First-principles data

formula; symmetry; case; theory; remark; result
Al4NAs3; Pmm2; on the lattice of Ga4NAs3; GFN1-xTB (tight binding); without LO-TO splitting; top optical phonon 429 cm-1
CuPbAsO4; P-1; +0.75% biaxial strain in the (001) plane; r2SCAN; doubtful: a label or description may not fit the structure that was computed; "energy relative to the unstrained cell 0.340 meV/atom; mean in-plane stress, positive in tension 0.551 GPa"
Al2PAs; P3m1; +1.5% uniaxial strain along [0001]; PBEsol on HSE06 bands with spin–orbit coupling; -; "electron mobility at 300 K (mean over directions) 331.2 cm²/(V s); electron mobility at 300 K (along the stress) 441.6 cm²/(V s); electron mobility at 300 K (across the stress, on average) 276.1 cm²/(V s); hole mobility at 300 K (mean over directions) 264.7 cm²/(V s); hole mobility at 300 K (along the stress) 88.41 cm²/(V s); hole mobility at 300 K (across the stress, on average) 352.8 cm²/(V s)"
LiSr2AgO4; P4/mmm; -; PBEsol; -; bulk modulus 95 GPa
Zr4FeCo; I422; -; HSE06; -; calculated band gap 0.00 eV
KZnHgGaSe4; I-4; -; HSE06; -; calculated band gap 1.14 eV
BaSrMgB2S6; Cm; -; PBEsol; without LO-TO splitting; top optical phonon 860 cm-1
RaCaPd2O6; P3m1; -; PET-MAD-S 1.6 (machine-learned potential); -; lowest optical phonon at the zone centre (negative if imaginary) -98.97 cm⁻¹
As2SeSBr2; Pm; -; PET-OMat-S+D3(BJ) (machine-learned potential); -; "highest zone-centre vibration of the computed cell 312.9 cm⁻¹; energy of mixing from AsSeBr and AsSBr in the P21/m structure 2.466 meV/atom"
MgTiCu2; Fm-3m; -; HSE06; -; "density of states within about 0.2 eV of the Fermi level 0.388 states/eV per atom; mean Fermi velocity 5.564 10⁵ m/s"
Ga3AlSbAs3; Amm2; -; PBEsol; -; "shear modulus (Hill average) 36.47 GPa; Young's modulus (Hill average) 91.76 GPa; highest zone-centre vibration of the computed cell 361.7 cm⁻¹; energy of mixing from Ga3AlSb4 and Ga3AlAs4 in the Amm2 structure 37.93 meV/atom; Poisson's ratio (Hill average) 0.258; Vickers hardness (empirical estimate) 5.507 GPa"
ordered W0.75Mo0.25S0.5Se1.5; P3m1; -0.75% biaxial strain in the (0001) plane; r²SCAN+D3(BJ); -; lowest optical phonon at the zone centre (negative if imaginary) 16.80 cm⁻¹